First-principles data

When a near-interface N dangling bond with mixed back bonds (two Ga, one Al) for Si3N4 on polar-oriented Al0.25Ga0.75N (0.8 Å into the Al0.25Ga0.75N from interface 2, the N face, (000-1), of Al0.25Ga0.75N against Si3N4, total charge 0, reaction: N• + H2 → N-H + H) is calculated with HISS (remark: one path at one site in one model; not checked against measurements), the reaction energy referenced to isolated reactants, with the products fully separated is -0.37 eV.

When the Si DB (back-bond neighbors: 1 Ge, 1 O, 1 Si) near the SiO2/strained Si0.5Ge0.5(001) interface (in-plane lattice constant of Si) (0.7 Å into the Si0.5Ge0.5 from interface 2, total charge 0, reaction: Si• + HF → Si-F + H) is calculated with RPBE (remark: one path at one site in one model; an end point may not be fully relaxed; not checked against measurements), the reaction energy referenced to isolated reactants, with the products fully separated is 0.68 eV.

When a Si₂O≡Si• centre near the interface of SiO2 on Si0.75Ge0.25(001) pseudomorphically strained to Si (0.7 Å into the Si0.75Ge0.25 from interface 2, total charge 0, reaction: Si• + H2 → Si-H + H) is calculated with r²SCAN (remark: one path at one site in one model; the same calculation in HSE06 missed its lab check), the reaction energy referenced to isolated reactants, with the products fully separated is 1.31 eV.

When a Si dangling bond (backed by three Si, a centre of the Pb family) near the interface of Si(001)/Si2N2O system (0.8 Å into the Si from interface 1, total charge 0, reaction: Si• + H2 → Si-H + H) is calculated with HISS (remark: one path at one site in one model; an end point may not be fully relaxed; the same calculation in HSE06 missed its lab check), the reaction energy referenced to isolated reactants, with the products fully separated is 1.21 eV.

When a Si dangling bond (backed by three Si, a centre of the Pb family) near the interface of SiO2 on Si(001) (0.9 Å into the Si from interface 1, total charge 0, reaction: Si• + H2 → Si-H + H) is calculated with r²SCAN+rVV10 (remark: one path at one site in one model; the same calculation in HSE06 missed its lab check), the reaction energy referenced to isolated reactants, with the products fully separated is 1.14 eV.

We ran HISS on a Si dangling bond (backed by two Si and one O) near the interface of HfO2/SiO2 on Si(001) (0.6 Å into the Si from interface 1, the upper (001) face of Si against SiO2, total charge 0, reaction: Si• + HCl → Si-Cl + H) (remark: one path at one site in one model; not checked against measurements) and found that its reaction energy referenced to isolated reactants, with the products fully separated is 0.61 eV.

When a near-interface dangling-bond defect on a Si atom bonded to three C atoms, in SiO2 on the polar (0001)/(000-1) surfaces of 4H-SiC (0.8 Å into the 4H-SiC from interface 1, the Si face, (0001), of 4H-SiC against SiO2, total charge 0, reaction: Si• + HF → Si-F + H) is calculated with HSE (remark: one path at one site in one model; not checked against measurements), the reaction energy referenced to isolated reactants, with the products fully separated is 0.09 eV.

We ran RPBE on AsGaIn≡As• near Al2O3 on As-terminated In0.5Ga0.5As(001) (1.4 Å into the In0.5Ga0.5As from interface 2, the lower As-terminated (001) face of In0.5Ga0.5As against Al2O3, total charge 0, reaction: As-H + HF → As-F + H2) (remark: one path at one site in one model; not checked against measurements) and found that its reaction energy referenced to isolated reactants, with the products fully separated is 0.32 eV.